Calculated properties

Calculations on Ti$_2$Zr$_2$N$_3$ [C2/m] with r²SCAN yield an electron-phonon coupling strength λ of 0.351 and an electron mean free path λ (300 K) of 6.676 nm.